Computed values

TiAu2 [I4/mmm] by DFT-r2SCAN -> formation energy per atom -0.48 eV atom⁻¹
CaTh2Ge2 [P4/mbm] by DFT-r2SCAN -> calculated electronic band gap 0.00 eV
Co2Ni [Immm], (1 0 1) facet by DFT-r2SCAN -> workfunction 4.99 eV
pyrochlore La2Hf2O7 [Fd-3m] by r2SCAN+U, at the ground state's structure -> estimated E_C − E_5d(Ce³⁺) 0.60 eV
Be3ScN3 [R-3] by DFT-r2SCAN -> ρ_calc 3.25 g/cm³, energy relative to the most stable decomposition products 111 meV per atom, atomization energy per atom 5.64 eV atom⁻¹
HfMo6S14Cl12 [R-3m] by r2SCAN+D4 -> ρ_calc 3.32 g/cm³
Co32Si15B [Pm] by DFT-r2SCAN -> maximum local magnetic moment 1.53 μ_B, spontaneous magnetization 0.61 T, magnitude of the spin polarization at the Fermi level 37 %, E(lowest non-FM order) − E(FM) 13 meV per magnetic atom
kesterite Ag2CdSnS4, (1 0 3) facet by r2SCAN+rVV10 -> specific surface energy 0.62 J m⁻²
InHf2S4 [Cmcm] by DFT-r2SCAN -> volume 21.3 Å^3/atom
CuTl2Pb2 [P4bm] by DFT-r2SCAN -> formation energy per atom 0.11 eV atom⁻¹
FeW4(N3)23NF [P1] by r2SCAN+rVV10 -> bulk elastic modulus 12 GPa
Co8Ge [C2/m] by DFT-r2SCAN -> magnetization M 1.57 Bohr magnetons per atom
BaCa4O5 [R-3m], N on O's site by the study of a defect (r2SCAN, against HSE06's band edges) -> formation energy of the defect with the Fermi level at mid-gap, under growth conditions that favour it 1.43 eV
LaY3Se4 [P63/mmc], (10-11) facet by r2SCAN+rVV10 -> specific surface energy 0.97 J m⁻²
Ti3BN [P21/m] by DFT-r2SCAN -> magnetization M 0.00 Bohr magnetons per atom
MnP2O7 [P21] by r2SCAN+U -> calculated electronic band gap 2.06 eV